Calculated properties

amorphous TiO2 film surface with an areal OH density of 4.1/nm², reaction [C2H3O2]* + Ru(tmm)(CO)3 → [C2H3O2]Ru(tmm)(CO)2* + CO (Ru(tmm)(CO)3 = tricarbonyl(trimethylenemethane)ruthenium) at a full inhibitor layer of acetic acid (bound by AcOH + OH* → C2H3O2* + H2O; 4.1 per nm²), less one molecule per cell,, 1.46 nm² supercell
functional: HSE06-D3(BJ)//r2SCAN+rVV10
remark: not checked against measurements; one patch of a glass that a learned potential made
reaction energy (from the separated reactants to the adsorbed products): 0.68 eV
reaction energy (from the separated reactants to the separated products): 0.91 eV

amorphous phase of In-Ga-Zn-O with 5:1:3 cation stoichiometry, O atom (bonded to 2 In and 1 Ga; to 2 In, 1 Ga and 1 Zn without the defect; 2.51 Å from the defect) at an O vacancy (charge +2; the missing O was bonded to 1 Ga and 2 Zn; nearest metals Zn at 2.4 Å, Ga at 2.5 Å, Zn at 2.7 Å, Zn at 3.0 Å and Zn at 3.4 Å)
functional: LAK on r2SCAN geometries
remark: such values missed their lab check; a learned potential made the glass; includes a lasting rearrangement of the glass; the sign means little, as η is near 1
quadrupole coupling C_Q of ¹⁷O: -4.20 MHz

substrate-free HfO2 film 2 cation layers thick, cut parallel to the (101) plane of the tetragonal P42/nmc crystal, 3.6 x 3.6 x 5.2 Å reference cell for hkl, uncovered surfaces
functional: r2SCAN+rVV10
remark: not checked against measurements
effective coordination number in cation layer 1 (counted from the surface, mean of both faces): 6.5

W (Im-3m), free-standing 0.47 nm diameter [111] nanowire, 3 atoms per repeat
functional: DFT-r2SCAN
share of the bulk's bonds lost in the ideal cut (bonds of up to 3.3 Å): 57 %
share of undercoordinated atoms in the ideal cut: 100 %